Calculated properties

1. chabazite-type SiO2 with 10 sulfur bridges: PBE perturbation theory for the electronic part and Born charges, with r2SCAN-D4 force constants DC dielectric constant 3.96
2. Cs2O (P-3m1): HSE06+D3 net spin moment 0.00 μB/atom
3. CdTe with a ZnTe content of 50% and lithium doping of 10^17 cm⁻³, for a growth temperature of 1000 °C and an anion share of 0.65: VASP (PBEsol) common logarithm of the number of holes per cubic centimeter 18.76, acceptor ionization energy EA 0.0472 eV, base-10 logarithm of the equilibrium solubility in cm⁻³ 21.26, chemical-potential supersaturation -1.14 eV
4. SiB2O5 (P-42_1m): DFT-PBEsol net spin moment 0.00 μB/atom